Simulation summary

crystal; space group; theory; remark; result; observed
Pd3CeSe4; Pm-3n, No. 223; r²SCAN+rVV10; the magnetic order is undecided; "maximum local magnetic moment 0.91 μB; saturation magnetic polarisation Js 0.00 T; unsigned degree of spin polarisation at EF 0.00 %"; -
Ga16NiCo47; Fmm2, No. 42; r2SCAN meta-GGA; -; "maximum local magnetic moment 1.84 μB; saturation magnetic polarisation Js 1.22 T; unsigned degree of spin polarisation at EF 61 %; magnetic energy difference ΔE = E_other − EFM (lowest-energy other order) 13 meV per magnetic atom"; -
Ta2MnFe3; P63/mmc; r2SCAN meta-GGA; -; "maximum local magnetic moment 2.59 μB; saturation magnetic polarisation Js 0.30 T; unsigned degree of spin polarisation at EF 2 %; magnetic energy difference ΔE = E_other − EFM (lowest-energy other order) -24 meV per magnetic atom"; -
TiLa5Rb18Sb12O36; Cm, No. 8; HSE06 hybrid DFT; the magnetic order is undecided; "maximum local magnetic moment 0.07 μB; saturation magnetic polarisation Js 0.01 T"; -
ThMn2Co3; P6/mmm; r2SCAN meta-GGA; -; "maximum local magnetic moment 3.17 μB; saturation magnetic polarisation Js 1.33 T; unsigned degree of spin polarisation at EF 66 %; magnetic energy difference ΔE = E_other − EFM (lowest-energy other order) 54 meV per magnetic atom"; -
Ag16Hg8Ge7IrS32; P1; r2SCAN meta-GGA; -; "maximum local magnetic moment 0.30 μB; saturation magnetic polarisation Js 0.00 T; magnetic energy difference ΔE = E_other − EFM (lowest-energy other order) -4 meV per magnetic atom"; -
NiTi7C16O48; P-1, No. 2; r2SCAN meta-GGA; -; "maximum local magnetic moment 1.62 μB; saturation magnetic polarisation Js 0.00 T"; -
NiBa3O4; R-3c, No. 167; r²SCAN+rVV10; the magnetic order is undecided; "maximum local magnetic moment 1.33 μB; saturation magnetic polarisation Js 0.16 T; magnetic energy difference ΔE = E_other − EFM (lowest-energy other order) 0.0 meV per magnetic atom"; -
VMo2O6; Pmn21; r²SCAN+U; -; "maximum local magnetic moment 1.10 μB; saturation magnetic polarisation Js 0.59 T; unsigned degree of spin polarisation at EF 100 %"; -
MoCeF6; Fm-3m, No. 225; r²SCAN+U; the magnetic order is undecided; "maximum local magnetic moment 1.76 μB; saturation magnetic polarisation Js 0.00 T; magnetic energy difference ΔE = E_other − EFM (lowest-energy other order) -1 meV per magnetic atom"; -
NiSr2Si; Amm2, No. 38; r2SCAN meta-GGA; the magnetic order is undecided; "maximum local magnetic moment 0.17 μB; saturation magnetic polarisation Js 0.00 T; unsigned degree of spin polarisation at EF 0.00 %; magnetic energy difference ΔE = E_other − EFM (lowest-energy other order) -2 meV per magnetic atom"; -
spinel manganese(II) chromite; -; r2SCAN meta-GGA; the magnetic order is undecided; "maximum local magnetic moment 3.94 μB; saturation magnetic polarisation Js 0.31 T; magnetic energy difference ΔE = E_other − EFM (lowest-energy other order) -47 meV per magnetic atom"; saturation moment per atom = 0.171 μB (spinel, net moment below Curie temperature, conical spiral structure)
InRh6Ti5; P2/m, No. 10; r²SCAN+rVV10; -; "maximum local magnetic moment 0.43 μB; saturation magnetic polarisation Js 0.00 T; unsigned degree of spin polarisation at EF 0.00 %; magnetic energy difference ΔE = E_other − EFM (lowest-energy other order) -5 meV per magnetic atom"; -
TiMnGe; P-62m; r2SCAN meta-GGA; -; "maximum local magnetic moment 3.38 μB; saturation magnetic polarisation Js 0.66 T; unsigned degree of spin polarisation at EF 21 %; magnetic energy difference ΔE = E_other − EFM (lowest-energy other order) 119 meV per magnetic atom"; -
SrMn23F48; P1; r²SCAN+U; -; "maximum local magnetic moment 4.26 μB; saturation magnetic polarisation Js 0.06 T; magnetic energy difference ΔE = E_other − EFM (lowest-energy other order) -17 meV per magnetic atom"; -
InCe2Ge2; P4/mbm, No. 127; r2SCAN meta-GGA; the magnetic order is undecided; "maximum local magnetic moment 0.93 μB; saturation magnetic polarisation Js 0.00 T; unsigned degree of spin polarisation at EF 0.00 %; magnetic energy difference ΔE = E_other − EFM (lowest-energy other order) -3 meV per magnetic atom"; -
Sr16RuV7O32; C2/m; r²SCAN+U; -; "maximum local magnetic moment 1.09 μB; saturation magnetic polarisation Js 0.00 T; magnetic energy difference ΔE = E_other − EFM (lowest-energy other order) -5 meV per magnetic atom"; -
MnIr4; I4/m; r2SCAN meta-GGA; -; "maximum local magnetic moment 3.54 μB; saturation magnetic polarisation Js 0.00 T; unsigned degree of spin polarisation at EF 0.00 %; magnetic energy difference ΔE = E_other − EFM (lowest-energy other order) -110 meV per magnetic atom"; -
CoTi7C16O48; P-1, No. 2; r2SCAN meta-GGA; the magnetic order is undecided; "maximum local magnetic moment 3.09 μB; saturation magnetic polarisation Js 0.07 T; magnetic energy difference ΔE = E_other − EFM (lowest-energy other order) 0.0 meV per magnetic atom"; -
Ir8MgCu8Sr15O48; P1, No. 1; r2SCAN meta-GGA; -; "maximum local magnetic moment 1.09 μB; saturation magnetic polarisation Js 0.00 T; magnetic energy difference ΔE = E_other − EFM (lowest-energy other order) -32 meV per magnetic atom"; -
KGdC2O6; C2/c, No. 15; r2SCAN meta-GGA; the magnetic order is undecided; "maximum local magnetic moment 6.87 μB; saturation magnetic polarisation Js 0.00 T; magnetic energy difference ΔE = E_other − EFM (lowest-energy other order) 0.0 meV per magnetic atom"; -
Sr7Cu8CoO16; P1; r²SCAN+U; -; "maximum local magnetic moment 2.59 μB; saturation magnetic polarisation Js 0.00 T; magnetic energy difference ΔE = E_other − EFM (lowest-energy other order) -47 meV per magnetic atom"; -
Bi2Mn2Ba2O; P63/mmc, No. 194; r2SCAN meta-GGA; -; "maximum local magnetic moment 3.68 μB; saturation magnetic polarisation Js 0.00 T; magnetic energy difference ΔE = E_other − EFM (lowest-energy other order) -91 meV per magnetic atom"; -
NiO(OH) (nickel(III) oxide hydroxide); Cm, No. 8; r²SCAN+U; -; "maximum local magnetic moment 1.01 μB; saturation magnetic polarisation Js 0.35 T; magnetic energy difference ΔE = E_other − EFM (lowest-energy other order) 3 meV per magnetic atom"; -
V3Mn4Al; Im-3m; r2SCAN meta-GGA; -; "maximum local magnetic moment 2.95 μB; saturation magnetic polarisation Js 0.43 T; unsigned degree of spin polarisation at EF 91 %"; -
hollandite Ti6BaO12; I4/m, No. 87; r²SCAN+U; the magnetic order is undecided; "maximum local magnetic moment 0.33 μB; saturation magnetic polarisation Js 0.10 T; magnetic energy difference ΔE = E_other − EFM (lowest-energy other order) 0.0 meV per magnetic atom"; -
VSc4Zn3Ag8F28; P-1, No. 2; r2SCAN meta-GGA; the magnetic order is undecided; "maximum local magnetic moment 2.03 μB; saturation magnetic polarisation Js 0.05 T; magnetic energy difference ΔE = E_other − EFM (lowest-energy other order) 0.0 meV per magnetic atom"; -
Y3Gd5O12; C2/c, No. 15; r2SCAN meta-GGA; the magnetic order is undecided; "maximum local magnetic moment 6.85 μB; saturation magnetic polarisation Js 0.00 T; magnetic energy difference ΔE = E_other − EFM (lowest-energy other order) -4 meV per magnetic atom"; -
W18FeZn17N36; C2/m, No. 12; r2SCAN meta-GGA; -; "maximum local magnetic moment 3.31 μB; saturation magnetic polarisation Js 0.00 T; magnetic energy difference ΔE = E_other − EFM (lowest-energy other order) -1 meV per magnetic atom"; -
RuAl15Y16O48; P-1, No. 2; r²SCAN0; the magnetic order is undecided; "maximum local magnetic moment 0.64 μB; saturation magnetic polarisation Js 0.01 T"; -
MnLa2BaO5; P4/mbm, No. 127; r2SCAN meta-GGA; -; "maximum local magnetic moment 3.89 μB; saturation magnetic polarisation Js 0.41 T"; -
IrSc2O6; P42/mnm, No. 136; r2SCAN meta-GGA; -; "maximum local magnetic moment 1.10 μB; saturation magnetic polarisation Js 0.00 T; magnetic energy difference ΔE = E_other − EFM (lowest-energy other order) -67 meV per magnetic atom"; -